r2SCAN+rVV10 gives a C atom (in C4H10Ga; bonded to 3 H and C; one of 2 alike) of the adsorbed product of the step O-H* + GaEt3 → O-GaEt2* + C2H6 on surface-hydroxylated (0001) α-Al$_2$O$_3$ (areal density of bridging OH = 15.3 nm⁻²) (coverage 0.73 per nm²) (remark: the product may have lower forms) a shortest bond length C-H of 1.09 Å, a longest bond length C-H of 1.10 Å, a bond length C-C of 1.53 Å and a height above the adsorbate-free surface's top heavy atom of 3.1 Å.
r2SCAN+rVV10 gives a capacitor at V = 0 (film: wurtzite Al$_{0.67}$Sc$_{0.33}$N (0001), both electrodes: TiN (111) with Ti termination) (10 cation planes thick, ordered alloy with zigzag chains of the rarer cation, rock-salt TiN strained to fit the film, abrupt single-domain model, at the interface that the polarization points away from) (remark: not checked against measurements; the electrode is strained by up to 5.6%) a distance from the film's outermost cations to the electrode's first plane of 2.46 Å, a buckling of the electrode's first plane of 0.09 Å, a Bader charge of the nearer half of the electrode of 5.92 e/nm², a mean Bader charge of the film's outermost N of -2.18 e and a greatest height of the film's N beyond its outermost cations of 0.85 Å.
one-shot HSE06 on r2SCAN+rVV10 orbitals and geometries gives a freestanding HfO$_2$ membrane with (011) faces and 8 cation layers, derived from the polar oIII polymorph (Pca2_1) (polar axis c, with 1 × (O replaced by NH) on each face per 37 Å² cell) (remark: not checked against measurements; it may have no barrier to the lower form; sensitive to the arrangement of H; only metastable; the k-mesh can miss a band edge) an electron affinity (from the bulk band edge, polarization's positive face) of 0.04 eV and an electron affinity (from the bulk band edge, polarization's negative face) of 1.32 eV.
ωB97M(2)//PBE0-D3(BJ) predicts that the gas-phase reaction Ir(hfac)(CO)2 → Ir(CF3)(CO)2 + CF3C(O)CHCO (hfac: hexafluoroacetylacetonate) (remark: the same calculation in ωB97M-V missed its lab check on main-group barriers; the saddle lies below the separated products; a bond opens before this saddle, over an unknown barrier) has an activation enthalpy at 298 K (one step) of 253.3 kJ/mol.
GGA-PBEsol gives wurtzite AlN with Sr on 12.5% of the cation sites and Sn on 12.5% of the cation sites (stress-free, one quasi-random Al36Sr6Sn6N48 cell) (remark: not checked against measurements) a lattice constant a of 3.264 Å and a lattice constant c of 5.215 Å.
HSE06 on r2SCAN geometries predicts that a Zn atom (bonded to 5 O; 3.76 Å from the defect) at an O vacancy (charge 0; the missing O was bonded to 1 In and 3 Zn; nearest metals In at 1.5 Å, Zn at 1.8 Å, Zn at 1.9 Å, Zn at 2.6 Å and Zn at 3.0 Å) in amorphous oxide with a metal composition of In:Ga:Zn = 5:1:6 (remark: such values missed their lab check; a learned potential made the glass) has a quadrupole coupling C_Q of ⁶⁷Zn of 9.8 MHz.
r2SCAN+rVV10 predicts that Ruddlesden-Popper Sr$_2$TiO$_4$ with Ti-site Sn substitution (x = 1/4 per formula unit) (stress-free, space group P4/m) (remark: not checked against measurements) has a largest displacement of O from its ideal site of 0.12 Å.
scalar-relativistic MP2 predicts that the Al + Cr system (two neutral atoms in free space) (lowest electronic state found, classical scattering by the repulsive part of the potential, by centre-of-mass energy) (remark: not checked against measurements; less sure, as one determinant describes the pair poorly) has a momentum-transfer cross section (at 100 eV) of 3.03 Å², a momentum-transfer cross section (at 300 eV) of 1.74 Å², a momentum-transfer cross section (at 1000 eV) of 0.781 Å² and a momentum-transfer cross section (at 3000 eV) of 0.353 Å².
optB88-vdW//r2SCAN+rVV10 predicts that (cyclopentadienyl)trimethoxohafnium adsorbed on a full inhibitor layer of aniline (bound by aniline → C6H6N* + ½ H2; 2.0 per nm²), less one molecule per cell, on bare W(110) (1.48 nm² cell) (remark: not checked against measurements) has a molecular adsorption energy (negative if bound) of -2.69 eV.
transition-state theory on RPBE with r2SCAN+rVV10's prefactor gives a P adatom on Ir(111) (remark: the same calculation in r2SCAN+rVV10 missed its lab check on barriers) a rate per path of hopping in the easiest direction (25 °C) of 23000 s⁻¹, a rate per path of hopping in the easiest direction (100 °C) of 1.1e+06 s⁻¹, a rate per path of hopping in the easiest direction (250 °C) of 9.3e+07 s⁻¹ and a rate per path of hopping in the easiest direction (400 °C) of 1.1e+09 s⁻¹.
HSE predicts that Cs2Cu5Se4 (space group Cmcm) (r2SCAN structure, axes a < c < b) has a product ρλ of resistivity and mean free path (constant mean free path, along a) of 20.7 ×10⁻¹⁶ Ω m², a product ρλ of resistivity and mean free path (constant mean free path, along b) of 1450 ×10⁻¹⁶ Ω m², a product ρλ of resistivity and mean free path (constant mean free path, along c) of 424 ×10⁻¹⁶ Ω m² and a product ρλ of resistivity and mean free path (constant mean free path, from the conductivity's mean over directions) of 58.4 ×10⁻¹⁶ Ω m².
B2GP-PLYP-D3(BJ)//ωB97X-D3(BJ) predicts that the gas-phase dissociative ionization e⁻ + SnCl2(NMe3) → SnCl2 + NMe3⁺ + 2 e⁻ (remark: not checked against measurements) has a thermochemical threshold energy at 0 K of 8.94 eV.
HSE06-D3(BJ)//r2SCAN+rVV10 gives RuO4 adsorbed on α-cristobalite SiO$_2$(101) with a surface NH$_2$ density of 4.9 nm⁻² (1.63 nm² cell) (remark: not checked against measurements; the slab has a lower form; the surface is metastable, as it has a lower form) a molecular adsorption energy (negative if bound) of -0.46 eV.
r2SCAN+SOC gives Hf$_3$Si$_2$ (space group P4/mbm, #127) (r2SCAN structure) a mean Fermi velocity of 3.71 ×10⁵ m/s.
r²SCAN predicts that a complex of an Al-site vacancy and a C substitutional on N in w-AlN (in its lowest form at each charge) (remark: the pair may not be bound; not checked against measurements) has a lowest principal value of the elastic dipole (positive if it expands the crystal) (charge -3, Fermi level at the valence band top) of -8.8 eV, a middle principal value of the elastic dipole (positive if it expands the crystal) (charge -3, Fermi level at the valence band top) of 22.2 eV and a highest principal value of the elastic dipole (positive if it expands the crystal) (charge -3, Fermi level at the valence band top) of 27.2 eV.
LDA gives (Zn, Ti)-codoped w-AlN with Zn on 16.7% and Ti on 16.7% of cation sites ((0001) film at -1% biaxial strain, one quasi-random Al32Zn8Ti8N48 cell) (remark: not checked against measurements) a longitudinal sound speed along c at open circuit of 9.17 km/s.